Simulation summary

With r2SCAN+rVV10 on rescaled rev-vdW-DF2 geometries, we obtain for the CoSi(100) slab with one Ti atom substituted at the Si site 3.0 Å below its Co/Si-terminated surface (remark: the same calculation in rev-vdW-DF2 missed its lab check on pure metals; the slab may have a lower magnetic state) a segregation energy (from the like site 4.4 Å deep, negative if this site is favored) of -0.04 eV.
Calculations on Zr_Si at the (111) extrinsic stacking fault in SiC (F-43m, #216) (charge state 0) with PBEsol on r2SCAN geometries (remark: not checked against measurements) yield a segregation energy (on the site nearest the fault plane, negative if bound) of -0.168 eV.
With r2SCAN (VASP), we obtain for Sn_As at the (111) extrinsic stacking fault in GaAs (F-43m, #216) (charge state -1) (remark: not checked against measurements; uncertain by about 0.005 eV from the potential step across the fault) a segregation energy (on the site nearest the fault plane, negative if bound, from the side of the polar fault on which the guest's energy is lower) of 0.004 eV and a segregation energy (on the lowest site near the fault, negative if bound, from the side of the polar fault on which the guest's energy is lower) of -0.010 eV.
With PBEsol on r2SCAN geometries, we obtain for Be substituting for In at the I2 intrinsic stacking fault on (0001) in InN (P6₃mc, #186) (charge state -1) (remark: not checked against measurements) a segregation energy (on the site nearest the fault plane, negative if bound, from the side of the polar fault on which the guest's energy is lower) of 0.112 eV and a segregation energy (on the lowest site near the fault, negative if bound, from the side of the polar fault on which the guest's energy is lower) of 0.017 eV.
With HSE06 on r2SCAN geometries, we obtain for Sb_In at the (110) APB in InAs (F-43m, #216) (translated along the interface relative to the ideal geometry, total charge 0) (remark: not checked against measurements; the reference site may not be converged) a segregation energy (on the site nearest the fault plane, negative if bound) of -0.346 eV.
Calculations on magnesium replacing iridium at the intrinsic stacking fault on the (111) plane in Ir (Fm-3m, #225) with RPBE on r2SCAN geometries (remark: not checked against measurements) yield a segregation energy (on the site nearest the fault plane, negative if bound) of -0.327 eV.
With rev-vdW-DF2, we obtain for Mo in place of one Co atom 0.7 Å below the Si-terminated CoSi2(111) surface (remark: this method missed its lab check on pure metals; the thin clean slab is slightly more stable with its upper planes slid; reference state: a whole plane shifted sideways, so it may depend on the slab's size) a segregation energy (from the like site 3.8 Å deep, negative if this site is favored) of -0.71 eV.
With RPBE on r2SCAN geometries, we obtain for As substituting for Ru at the I2 intrinsic stacking fault on (0001) in Ru (P6₃/mmc, #194) (remark: not checked against measurements) a segregation energy (on the site nearest the fault plane, negative if bound) of -0.555 eV.
With PBEsol on rescaled r2SCAN geometries (VASP), we obtain for lead replacing gold at the intrinsic stacking fault on the (111) plane in Au (Fm-3m, #225) (remark: not checked against measurements) a segregation energy (on the site nearest the fault plane, negative if bound) of -0.132 eV.
With RPBE on r2SCAN geometries, we obtain for Si substituting for Rh at the unstable stacking fault for 1/6[11-2] slip on (111) in Rh (Fm-3m, #225) (remark: not checked against measurements) a segregation energy (on the site nearest the fault plane, negative if bound) of -0.135 eV.
Calculations on germanium on a phosphorus site at a coherent twin boundary (CTB) on (111) in GaP (F-43m, #216) (twinned by rotation, not reflection, net charge -1) with HSE06 on r2SCAN geometries (VASP) (remark: not checked against measurements; uncertain by about 0.005 eV from the potential step across the fault) yield a segregation energy (on the site nearest the fault plane, negative if bound, from the side of the polar fault on which the guest's energy is lower) of 0.001 eV and a segregation energy (on the lowest site near the fault, negative if bound, from the side of the polar fault on which the guest's energy is lower) of 0.000 eV.
Calculations on the MnP-type RhSi(011) slab in which one Rh atom 0.8 Å below the Si-terminated surface is replaced by Sb (Sb relaxes to an off-site position, axes chosen so that b < a < c) with RPBE on rescaled rev-vdW-DF2 geometries (remark: the same calculation in rev-vdW-DF2 missed its lab check on pure metals; reference state: a whole plane shifted sideways, so it may depend on the slab's size; reference state: metastable, as a structure with a displaced host atom lies lower) yield a segregation energy (from the like site 3.3 Å deep, negative if this site is favored) of -1.79 eV.
With DFT (r2SCAN), we obtain for As on Cu's site at the coherent twin boundary on (111) in Cu (Fm-3m) (remark: not checked against measurements) a segregation energy (on the site nearest the fault plane, negative if bound) of -0.077 eV.
With PBEsol on r2SCAN geometries, we obtain for Si substituting for Ti at the unstable stacking fault for 1/2[1-10] slip on (110) in TiN (Fm-3m, #225) (remark: not checked against measurements; the reference site may not be converged) a segregation energy (on the site nearest the fault plane, negative if bound) of -0.212 eV.
Calculations on Na substituting for Cd at the I2 intrinsic stacking fault on (0001) in CdS (P6₃mc, #186) (charge state -1) with HSE06 on r2SCAN geometries (remark: not checked against measurements) yield a segregation energy (on the site nearest the fault plane, negative if bound, from the side of the polar fault on which the guest's energy is lower) of 0.041 eV and a segregation energy (on the lowest site near the fault, negative if bound, from the side of the polar fault on which the guest's energy is lower) of 0.009 eV.
With rev-vdW-DF2, we obtain for Pt(111) with one top-layer Pt atom replaced by W (remark: this method missed its lab check on pure metals; reference state: run without spin, though it may be magnetic) a segregation energy (from the like site 4.6 Å deep, negative if this site is favored) of 1.08 eV.
With PBEsol on rescaled r2SCAN geometries (VASP), we obtain for hafnium on a silicon site at a coherent twin boundary (CTB) on (111) in Si (Fd-3m, #227) (charge state 0) (remark: not checked against measurements; a lower structure may be missing) a segregation energy (on the site nearest the fault plane, negative if bound) of -0.041 eV and a segregation energy (on the lowest site near the fault, negative if bound) of -0.731 eV.
With HSE06 on r2SCAN geometries (VASP), we obtain for Cu interstitial at the (111) intrinsic stacking fault in InP (F-43m, #216) (charge state +1) (remark: not checked against measurements; uncertain by about 0.005 eV from the potential step across the fault) a segregation energy (on the lowest site in the fault, negative if bound, from the side of the polar fault on which the guest's energy is lower) of 0.023 eV.
With r2SCAN (VASP), we obtain for iridium replacing aluminum at the intrinsic stacking fault on the (111) plane in Al (Fm-3m, #225) (remark: not checked against measurements; a relaxation didn't converge; the reference site may not be converged) a segregation energy (on the site nearest the fault plane, negative if bound) of 0.088 eV and a segregation energy (on the lowest site near the fault, negative if bound) of -0.075 eV.
Calculations on Sb on O's site at the prismatic stacking fault on (11-20) in ZnO (P63mc) (with a shift of 1/2[1-101], charge -1) with PBEsol on r2SCAN geometries (remark: not checked against measurements) yield a segregation energy (on the site nearest the fault plane, negative if bound) of -0.788 eV.
With PBEsol on r2SCAN geometries, we obtain for H interstitial at the (111) intrinsic stacking fault in ZnTe (F-43m, #216) (charge state +1) (remark: not checked against measurements) a segregation energy (on the lowest site in the fault, negative if bound, from the side of the polar fault on which the guest's energy is lower) of -0.017 eV.
With DFT (r2SCAN), we obtain for Pd_Ir at the (110) APB in AlIr (Pm-3m, #221) (R = 1/2[1-11], after in-plane sliding away from the ideal structure) (remark: not checked against measurements) a segregation energy (on the site nearest the fault plane, negative if bound) of -0.775 eV.
Calculations on Y on Nb's site at the top of the slip by 1/2[1-11] on (110) in Nb (Im-3m) with RPBE on r2SCAN geometries (remark: not checked against measurements) yield a segregation energy (on the site nearest the fault plane, negative if bound) of -0.483 eV.
With rev-vdW-DF2, we obtain for Al in place of one Zr atom 1.1 Å below the Si-terminated ZrSi2(021) surface (axes c < a < b) (remark: this method missed its lab check on pure metals; reference state: metastable, as a structure with a displaced host atom lies lower) a segregation energy (from the like site 4.6 Å deep, negative if this site is favored) of -1.17 eV.
With DFT (r2SCAN), we obtain for interstitial O at the I2 stacking fault on (0001) in Os (P63/mmc) (remark: not checked against measurements) a segregation energy (on the lowest site in the fault, negative if bound) of -1.698 eV.
With RPBE on r2SCAN geometries, we obtain for Ga substituting for Ag at the unstable stacking fault for 1/6[11-2] slip on (111) in Ag (Fm-3m, #225) (remark: not checked against measurements) a segregation energy (on the site nearest the fault plane, negative if bound) of -0.018 eV.
Calculations on aluminum replacing germanium at the intrinsic stacking fault on the (111) plane in Ge (Fd-3m, #227) (charge state 0, with its electron or hole retained, as under heavy doping) with PBEsol on rescaled r2SCAN geometries (VASP) (remark: not checked against measurements) yield a segregation energy (on the site nearest the fault plane, negative if bound) of -0.046 eV.
With DFT (r2SCAN), we obtain for tin on a nitrogen site at a coherent twin boundary (CTB) on (111) in BN (F-43m, #216) (twinned by rotation, not reflection, net charge -1) (remark: not checked against measurements) a segregation energy (on the site nearest the fault plane, negative if bound, from the side of the polar fault on which the guest's energy is lower) of -0.304 eV.
Calculations on chlorine on a selenium site at a coherent twin boundary (CTB) on (111) in ZnSe (F-43m, #216) (twinned by rotation, not reflection, net charge +1) with PBEsol on r2SCAN geometries (remark: not checked against measurements) yield a segregation energy (on the site nearest the fault plane, negative if bound, from the side of the polar fault on which the guest's energy is lower) of -0.015 eV.
With HSE06 on r2SCAN geometries, we obtain for Y on Ga's site at the intrinsic stacking fault on (111) in GaN (F-43m) (charge 0) (remark: not checked against measurements) a segregation energy (on the site nearest the fault plane, negative if bound) of -0.142 eV.
Calculations on Zr substituting for Mo at the unstable stacking fault for 1/2[11-1] slip on (112) in Mo (Im-3m, #229) with DFT (r2SCAN) (remark: not checked against measurements) yield a segregation energy (on the site nearest the fault plane, negative if bound) of -0.353 eV.
With DFT (r2SCAN), we obtain for Y substituting for Al at the I2 intrinsic stacking fault on (0001) in AlN (P6₃mc, #186) (charge state 0) (remark: not checked against measurements) a segregation energy (on the site nearest the fault plane, negative if bound) of 0.066 eV, a segregation energy (on the lowest site near the fault, negative if bound) of -0.053 eV and a change in the fault energy per 1% of sites (estimated for a dilute random solution) of 9.8 mJ/m².